Computed values

Within r2SCAN+rVV10, LaAg2SnSe4 (space group P2/m) is found to have a mean interband ε″ (800–2500 nm) of 4.0.
Within r2SCAN meta-GGA, ZrHf3As2P2 (space group P3m1) is found to have a mean interband ε″ (800–2500 nm) of 34.
Within r2SCAN meta-GGA, GaAu8 (space group I4/mmm) is found to have a mean interband ε″ (800–2500 nm) of 34.
Sc3InO (space group Imma) was studied in r2SCAN meta-GGA, where its mean interband ε″ (800–2500 nm) equals 28.
Within r2SCAN meta-GGA, Cr4Zr2Si5 (space group Ibam) is found to have a mean interband ε″ (800–2500 nm) of 35.
CoZr2 (space group Cmcm) was studied in r2SCAN meta-GGA, where its mean interband ε″ (800–2500 nm) equals 38.
IrSrSiN (space group P4/nmm) was studied in r2SCAN meta-GGA, where its mean interband ε″ (800–2500 nm) equals 12.
Within r2SCAN meta-GGA, Ti2Pd3Cu (space group P4mm) is found to have a mean interband ε″ (800–2500 nm) of 21.
Within r2SCAN meta-GGA, Y8As4P3S (space group R-3m) is found to have a mean interband ε″ (800–2500 nm) of 1.0.
Zr2PTe (space group P63/mmc) was studied in r2SCAN meta-GGA, where its mean interband ε″ (800–2500 nm) equals 29.
Sr2Pt5B4 (space group C2/m) was studied in r2SCAN meta-GGA, where its mean interband ε″ (800–2500 nm) equals 26.
Zr8C4O (space group P-4m2) was studied in r2SCAN meta-GGA, where its mean interband ε″ (800–2500 nm) equals 28.
Within r2SCAN meta-GGA, Ag2YGeSe4 (space group Cm) is found to have a mean interband ε″ (800–2500 nm) of 4.6.
Within r2SCAN meta-GGA, Pt3AgAu2 (space group P-3m1) is found to have a mean interband ε″ (800–2500 nm) of 34.
Within r2SCAN meta-GGA, Au2Y (space group I4/mmm) is found to have a mean interband ε″ (800–2500 nm) of 13.
GaIr2CaSi (space group P4/nmm) was studied in r2SCAN meta-GGA, where its mean interband ε″ (800–2500 nm) equals 35.